Simulation summary

Calculations on oxygen vacancy (V_O) close to the interface between amorphous SiO$_{2}$ and amorphous InGaZnO$_{4}$ (model 2) (within a-SiO$_{2}$, 5.7 Å beyond interface 2, first shell of 2 Si) with TASK (remark: one site in one model; the same calculation in HSE06 missed its lab check) yield a thermodynamic transition level ε(+2/0) relative to the valence band maximum of amorphous InGaZnO$_{4}$ of 1.92 eV.

Calculations on substitutional Sn on an Ga site with added F near the amorphous Al$_{2}$O$_{3}$/amorphous InGaZnO$_{4}$ interface (depth in a-InGaZnO$_{4}$ = 0.6 Å, relative to interface 1) with HISS (remark: one site in one model; a metastable level in HSE06; includes a wider rearrangement of the stack; the same calculation in HSE06 missed its lab check) yield a thermodynamic transition level ε(+2/+1) relative to the valence band maximum of amorphous InGaZnO$_{4}$ of 1.96 eV and a thermodynamic transition level ε(+1/0) relative to the valence band maximum of amorphous InGaZnO$_{4}$ of 1.40 eV.